Simulation summary

According to PBEsol ΔSCF on r2SCAN+rVV10 geometries, an F atom (bonded to Mo; accepting an H bond from N, accepting an H bond from O; one of 4 alike) of intact adsorbed MoF6 on HfO2(001) (monoclinic, aminated, 3.8 bridging NH2 + 3.8 bridging OH per nm²) (areal coverage of 0.95 per square nanometer) (remark: its lab check passed, but had no case like this; the surface is metastable, as it has a lower form; at best metastable, as a reacted form is lower) has a BE(F 1s) relative to E_vac of the surface prior to adsorption (single-line experimental calibration) of 689.48 eV.